Calculations on ordered Mg₀.₄Cd₀.₆S₀.₈Se₀.₂ (Imm2, no. 44) with PET-OMat-S (machine-learned potential) yield a G_VRH of 36.87 GPa and a VRH Young's modulus of 93.91 GPa.
With DFT (PBEsol), we obtain for BiAlSr₂O₆ (P4/mmm, no. 123) a G_VRH of 92.38 GPa, a VRH Young's modulus of 227.0 GPa, an elastic constant C11 of 290.2 GPa, an elastic constant C12 of 67.51 GPa, an elastic constant C13 of 72.34 GPa and an elastic constant C33 of 251.7 GPa.
With rigid-ion Morse (force field), we obtain for ordered Zn₂Sn₀.₅Si₀.₅O₄ (I-4, no. 82) a G_VRH of 33.07 GPa, a VRH Young's modulus of 90.93 GPa, an elastic constant C11 of 139.4 GPa, an elastic constant C12 of 100.3 GPa, an elastic constant C13 of 115.1 GPa and an elastic constant C33 of 163.8 GPa.
Calculations on CrTi₄N₅ (Immm, no. 71) with SevenNet-0 (machine-learned potential) yield a G_VRH of 108.9 GPa, a VRH Young's modulus of 289.1 GPa, a Poisson's ratio (Voigt–Reuss–Hill average) of 0.327, a longitudinal wave velocity of the polycrystalline aggregate of 8.812 km/s, a transverse acoustic velocity v_T in polycrystalline form of 4.470 km/s and a θ_D from the mean sound velocity of 703.1 K.